crystal  symmetry  system  method  remark  result
COH adsorbed on Si-terminated C49-TiSi2(021) (axes a < c < b)  -  -  rev-vdW-DF2  this method missed its lab check  E_form (ref. CH₄(g), H₂O(g), H₂(g)) 1.89 eV
initially bare C-type (bixbyite) In₂O₃(111) after 2-for-1 substitution of F for O at 3.4 O sites per square nanometer  -  removal of one surface atom as InF3(g), surface unit cell of 1.78 nm²  RPBE//r2SCAN+rVV10  not checked against measurements; a rebuilt layer, which a real surface needn't reach; an upper bound  energy cost of removal at the easiest site found, with any ligands abstracted from the surface 3.77 eV
wurtzite Al₀.₇₅Sc₀.₂₅N containing 2.08 at.% lutetium relative to total cations  -  no applied stress, one SQS realization with cell contents Al₃₅Sc₁₂LuN₄₈  r²SCAN  the same calculation in r2SCAN+rVV10 missed its lab check  electromechanical coupling factor kt² 15.0 %
gas-phase reaction ZnCl2(C2H4) → ZnCl2 + C2H4  -  -  a collision-limit estimate on ωB97M-V//PBE0-D3(BJ)  not checked against measurements; a ligand is only loosely held  log10 of the upper-bound first-order rate constant (s⁻¹) in the high-pressure limit at 200 °C 12.6
the (20-21)[1-210] symmetric tilt grain boundary in hcp Os  -  -  PBEsol + SOC + Landauer transport  the same calculation in r2SCAN missed its lab check  area-specific resistance 0.805 fΩ m²; R̄ 48.5 %; Landauer–Büttiker conductance per unit area 0.6026 ×10¹⁵ S/m²
Ga dangling bond back-bonded to three N atoms near the HfO₂/GaN(0001) interface  -  0.7 Å into the GaN from interface 1, the Ga face, (0001), of GaN against HfO2, total charge 0, reaction: Ga• + H2 → Ga-H + H  HSE  one path at one site in one model; the released atom ends up bonded, not free; not checked against measurements  formation energy of the initial state from the neutral dangling bond and gas-phase H₂ 0.31 eV; reaction energy for infinitely separated reactants and products 1.05 eV
wurtzite AlN  P63mc  vacancy of N, charge -2, spin 1/2, about Cs symmetry, nucleus: N with 4 Al at 1.86 to 1.95 Å, 3.51 Å from the atom with the most spin, mean of 2 alike  PBEsol on HSE06 geometries  -  a_iso(¹⁴N) 26.0 MHz; b(¹⁴N) in A∥ = a + 2b 2.26 MHz; ¹⁴N nuclear quadrupole coupling constant -0.22 MHz; Voronoi spin population of the atom 0.056 electrons
gas-phase ion-pair dissociation e⁻ + SiHFBr → SiFBr⁺ + H⁻ + e⁻  -  -  PBE0-D3(BJ)//ωB97X-D3(BJ)  not checked against measurements  thermochemical threshold at 0 K 11.10 eV
CH₂-bridged OSG (SiCOH) with CH₂ at 25% of the bridging sites (modeled as Si₃₂C₁₆O₄₈H₃₂)  -  reaction Si-O + H2 → Si-H + H-O of one molecule with one Si-O bond, a single typical 1.63 Å bond between the attacked Si (bound to 4 O) and the leaving O (bound to 2 Si, bond angle 128°)  transition-state theory on r2SCAN+rVV10  not checked against measurements; the glass is a bond-switching model; no tunnelling or back reaction  log10 of the attempt frequency in s⁻¹ at 900 °C, including the zero-point energy factor 8.7
RhSi deposition by thermal ALD on (011)-oriented, silicon-terminated RhSi (isostructural with MnP, b < a < c) exposed to RhCl₃ and then Si₂H₆ in each cycle  -  doses: 10 Pa for 2 s then 100 Pa for 10 s, with 5 s purges  a mean-field microkinetic model on r2SCAN+rVV10//rev-vdW-DF2 (worse than guessing on published processes)  this model missed its lab check; growth from the precursor alone may be false; some by-products' volatility is assumed; saturation is unsure, as dense layers rebuild the surface; self-limited growth; the amount may depend on the film's assumed reach  net GPC (Rh, 200 °C) 4.2 atoms/nm²; net GPC (Si, 200 °C) 5.6 atoms/nm²
4H-SiC  P63mc  Y on C's site, 4H polytype, quasi-cubic (k) C site, charge +2, 1 unpaired electron, Y relaxed off the site, no free-carrier scattering, averaged over directions  r2SCAN + T-matrix and Boltzmann transport  this method missed its lab check on dopants that give free carriers; the defect's scattering is probably a little low; leaves out scattering by the defect's spin or reorientation  lattice thermal conductivity κ_L (300 K, 1e17 defects/cm³) 425 W m⁻¹ K⁻¹; 300 K lattice thermal conductivity at a defect density of 1E18 cm-3 395 W m⁻¹ K⁻¹; phononic thermal conductivity at 300 K with 1 × 10¹⁹ defects per cubic centimetre 269 W m⁻¹ K⁻¹; phonon thermal conductivity at 300 K and a defect density of 1 × 10²⁰ cm⁻³ 112 W m⁻¹ K⁻¹
HBr-induced splitting of In(OH)₂(H₂O)-AsH₂ (InAs model cluster) at its In–As bond under aqueous conditions  -  3 extra explicit H2O, [preassociated etchant] = 1 M, via initial coordination of the entering group to the metal  ωB97M-V/SMD//B3LYP-D4  this method missed its lab check; includes the metal's uptake of water; the metal may hold too few waters  electronic energy of the pre-reaction complex with respect to the separated reactants -129.9 kJ mol⁻¹; relative electronic energy of TS1 (In–Br bond forming, separated reactants = 0) -113.8 kJ mol⁻¹; electronic energy of the first intermediate (bond intact, new non-water ligand on the metal) relative to the separated reactants -136.9 kJ mol⁻¹; second-step (3 H transfers) transition-state electronic energy relative to the reactants at infinite separation -29.0 kJ mol⁻¹; electronic energy of the second intermediate (bond intact, new non-water ligand on the metal) relative to separated reactants -84.5 kJ mol⁻¹; electronic energy of the third saddle point (In-As breaking) relative to the separated-reactant limit -63.7 kJ mol⁻¹
Si₂N₂O (amorphous, surface groups per nm²: 1.7 NH₂, 3.4 OH, 3.4 NH)  -  etch step (*NH)(*O)SiF2 + H2O(g) → (*O)SiF2(OH) + *NH2 (H2O breaking the Si-N back bond; once the site has reacted with 1 HF), at the Si that starts bonded to F at 1.58, F at 1.60, O at 1.62 and N at 1.68 Å, whose 1.68 Å bond breaks, 1.18 nm² cell  HSE06-D3(BJ)//r2SCAN+rVV10  not checked against measurements; one patch of a glass that a learned potential made; one site of one small amorphous model; the surface is metastable, as it has a lower form  reactant adsorption energy (negative if bound) -0.62 eV; reaction energy at the most favourable site found (product relative to separated reactants) 0.70 eV
a shorted capacitor of polar (Pca21) Hf0.5Zr0.5O2 (001) between SrO-ended SrVO3(001) electrodes  -  8 cation planes thick, ordered alloy, cubic perovskite SrVO3 strained to fit the film, abrupt single-domain model, polarization counted from cubic fluorite  LDA on r2SCAN+rVV10 geometries  not checked against measurements; the electrode is strained by up to 6.8%; sensitive to spin  out-of-plane internal field E_int in the film (positive if parallel to the polarization) 1.9 MV/cm
gaseous Ni(CO)(N2)⁺  -  doublet, cation of: carbonyl(dinitrogen)nickel  ωB97X-D3(BJ)  -  Ni–C interatomic distance 1.914 angstrom; r(Ni-N) (center to ligand) 1.958 angstrom; bond angle ∠(C–Ni–N) 180 °
amorphous InGaZnO₄ with a low mass density of 5.53 g cm⁻³  -  O atom (bonded to 1 In, 1 Ga and 1 Zn; to 1 In, 1 Ga and 2 Zn without the defect; 3.48 Å from the defect) at interstitial H (charge +1; as a hydroxyl; nearest metals Ga at 2.5 Å, In at 2.7 Å, In at 2.7 Å, In at 2.8 Å and Zn at 3.1 Å)  r²SCAN  not checked against measurements; a learned potential made the glass; without the cell's charged background, about 0.2 eV higher per unit of positive charge; with the core hole its sign may differ  O 1s BE shift (initial state only) vs. mean O BE of the defect-free film -0.34 eV; initial-state O 1s core-level binding energy shift relative to the same atom in the defect-free structure -0.27 eV